{"compound": "hexagonal Mg6AgIn", "space_group": "P-6m2", "method": "r²SCAN", "shear modulus [GPa]": 25.5, "Young's modulus [GPa]": 65.1, "Poisson ratio": 0.28, "density [g/cm³]": 3.65, "hydrostatic bulk modulus [GPa]": 48.5, "universal anisotropy index": 0.05}
{"compound": "tetragonal Y4Mg3Co", "space_group": "P4/mmm", "method": "r²SCAN", "energy of formation [eV per atom]": -0.11}
{"compound": "orthorhombic LaSc4Te6", "space_group": "Cmcm", "method": "r²SCAN+rVV10", "states at the Fermi level [per eV per atom]": 0.50}
{"compound": "KMnPaO5", "space_group": "C2/c", "method": "r²SCAN+U", "site moments (Mn) [μB]": 2.45, "site moments (Pa) [μB]": 0.05}
{"compound": "tetragonal Sc4IrAg3", "space_group": "P4/mmm", "method": "r²SCAN", "interband ε2 (3 eV)": 8.0, "interband ε2 (5 eV)": 7.0}
{"compound": "PtCu9Au2", "space_group": "P4/mmm", "method": "r²SCAN", "nearest neighbours (Cu–Cu) [Å]": 2.60, "nearest neighbours (Pt–Cu) [Å]": 2.60, "nearest neighbours (Cu–Au) [Å]": 2.63}
{"compound": "orthorhombic BaTm2S4", "space_group": "Pnma", "method": "HSE06", "remark": "4f levels left out", "computed band gap [eV]": 2.59}
{"compound": "monoclinic Au3In2Sb2", "space_group": "C2/m", "method": "r²SCAN", "reflectance (450 nm) [%]": 68, "reflectance (550 nm) [%]": 67, "reflectance (633 nm) [%]": 66, "reflectance (650 nm) [%]": 66}
{"compound": "monoclinic Cd2PtPuO6", "space_group": "C2/m", "method": "HSE06", "computed band gap [eV]": 1.61}
{"compound": "tetragonal Pd6CuZn2", "space_group": "P42/mnm", "method": "r²SCAN", "permittivity at 633 nm (ε1)": -7.4, "permittivity at 633 nm (ε2)": 19}
{"compound": "cubic ZrNiRhIn", "space_group": "F-43m", "method": "r²SCAN", "nearest neighbours (Ni–In) [Å]": 2.77, "nearest neighbours (Zr–Ni) [Å]": 2.77, "nearest neighbours (Zr–Rh) [Å]": 2.77}
{"compound": "orthorhombic Ti5NbIr6", "space_group": "Immm", "method": "r²SCAN", "shear modulus [GPa]": 99.1, "Young's modulus [GPa]": 263, "Poisson ratio": 0.32, "density [g/cm³]": 13.7, "hydrostatic bulk modulus [GPa]": 250, "universal anisotropy index": 0.08}